DFT results

Formula, Symmetry, System, Method, Remark, Defect formation energy of the 0 charge state for EF at the valence band edge [eV], Defect formation energy of the -1 charge state for EF at the valence band edge [eV]
Al2MgN4Si, #121, "Al_{Si}, growth conditions giving the lowest defect formation energy", r²SCAN with HSE06 band edges, further charges may be stable, 2.00, 3.23